Within r2SCAN with semicore states, a Zn atom (bonded to 4 O at 1.94 to 2.03 Å) in amorphous ternary oxide containing gallium and zinc in a mole ratio of 1 to 5 (defect-free, melt-quenched sample 6) (remark: such values missed their lab check; a learned potential made the glass) is found to have a quadrupole coupling C_Q of ⁶⁷Zn of -17.8 MHz.
Within HSE06 on r2SCAN geometries, a Zn atom (bonded to 6 O; 3.73 Å from the defect) at an O vacancy holding one H (charge -1; as H on metal; the missing O was bonded to 2 Ga and 2 Zn; nearest metals Ga at 1.1 Å, Ga at 1.7 Å, Zn at 2.3 Å, Zn at 2.4 Å and Zn at 3.5 Å) in amorphous Ga-Zn oxide (Ga:Zn = 1:1) (remark: such values missed their lab check; a learned potential made the glass; metals trap two of the electrons) is found to have a quadrupole coupling C_Q of ⁶⁷Zn of 18.7 MHz.
Within HSE06 on r2SCAN geometries, a Zn atom (bonded to 4 O; 3.45 Å from the defect) at an O vacancy holding one H (charge +1; as H on metal; the missing O was bonded to 4 Zn; nearest metals Zn at 1.9 Å, Zn at 2.0 Å, Zn at 2.1 Å, Zn at 2.7 Å and Zn at 3.4 Å) in amorphous In-Zn oxide (In:Zn = 1:3) (remark: such values missed their lab check; a learned potential made the glass) is found to have a quadrupole coupling C_Q of ⁶⁷Zn of 19.7 MHz.
A Zn atom (with a share of the trapped electrons; neighbours O at 1.95, 1.96 and 2.01 Å; nearest metal In at 2.77 Å; 2.07 Å from the defect) at an O vacancy (charge 0; the missing O was bonded to 2 In and 2 Zn; nearest metals In at 1.7 Å, Zn at 1.9 Å, Zn at 2.1 Å, In at 2.9 Å and Zn at 3.2 Å) in amorphous ternary oxide containing indium and zinc in a mole ratio of 1 to 5 was studied in LAK on r2SCAN geometries (remark: such values missed their lab check; a learned potential made the glass; it may ionize in a larger cell), where its quadrupole coupling C_Q of ⁶⁷Zn equals 12.2 MHz and its field-gradient asymmetry η equals 0.39.
Within r²SCAN, a Zn atom (bonded to 3 O; to 4 O without the defect; 3.92 Å from the defect) at interstitial H (charge -1; as a hydroxyl; nearest metals Zn at 2.4 Å, Zn at 2.4 Å, Zn at 2.7 Å, Zn at 2.9 Å and Ga at 3.3 Å) in amorphous ternary oxide containing gallium and zinc in a mole ratio of 1 to 2 (remark: such values missed their lab check; a learned potential made the glass; metals trap two of the electrons, and in HSE06 such forms are almost never as stable as charge +1; includes a lasting rearrangement of the glass) is found to have a quadrupole coupling C_Q of ⁶⁷Zn of 33.8 MHz and a field-gradient asymmetry η of 0.18.
Within LAK on r2SCAN geometries, a Zn atom (bonded to 4 O; 2.43 Å from the defect) at interstitial H (charge -1; as a hydroxyl; nearest metals Zn at 2.3 Å, Zn at 2.4 Å, In at 2.8 Å, Zn at 3.0 Å and In at 3.0 Å) in amorphous ternary oxide containing indium and zinc in a mole ratio of 1 to 2 (remark: such values missed their lab check; a learned potential made the glass; it may ionize in a larger cell; metals trap two of the electrons, and in HSE06 such forms are almost never as stable as charge +1) is found to have a quadrupole coupling C_Q of ⁶⁷Zn of 19.3 MHz.